{"formula": "Ga3SeS2", "case": "Cd substituting for Ga (site 4 of 6) in a sheet, 1 in 18", "xc": "HSE12s", "remark": "doubtful", "EA [eV]": 5.5}
{"formula": "lutetium digermanate (110) surface", "sg": "C2/m, monoclinic", "case": "16.1 Å slab", "xc": "vdW-DF2", "EA [eV]": 3.6}
{"formula": "AcFBrI", "sg": "R3m", "case": "sheet, 1 layer", "xc": "rVV10", "remark": "doubtful", "EA [eV]": 3.2}
{"formula": "MgCd2Hg2Se5 (100) surface", "sg": "I-4m2, tetragonal", "case": "8.6 Å slab", "xc": "WC", "EA [eV]": 4.5}
{"formula": "SrZnBiH", "sg": "P3m1", "case": "(11-20) surface, 13.5 Å film", "xc": "BEEF-vdW", "EA [eV]": 3.3}
{"formula": "Cd6S5Te (100) surface", "sg": "C2, monoclinic", "case": "6.3 Å slab", "xc": "WC", "EA [eV]": 3.8}
{"formula": "CdHg2ZnS4", "sg": "I-42m", "case": "(100) surface, 5.7 Å film", "xc": "HSE06", "EA [eV]": 4.7}
{"formula": "LiLuTe2 (11-20) surface", "sg": "P-3m1, trigonal", "case": "6.3 Å slab", "xc": "r2SCAN", "EA [eV]": 3.7}
{"formula": "Ca2PtO4", "sg": "Pbam", "case": "(100) surface, 14.3 Å film", "xc": "HISS+SOC", "EA [eV]": 3.6}
{"formula": "KLiS", "case": "thin film exposing the (100) face, film thickness ~13 Å", "xc": "HISS+SOC", "EA [eV]": 1.2}
{"formula": "ordered Sr0.5Ca0.5O2 (010) surface", "sg": "C2/m, monoclinic", "case": "4.7 Å slab", "xc": "r2SCAN+D4", "EA [eV]": 0.9}
{"formula": "potassium bisulfide (11-20) surface", "sg": "R3m, rhombohedral", "case": "9.8 Å slab", "xc": "LDA", "EA [eV]": 2.2}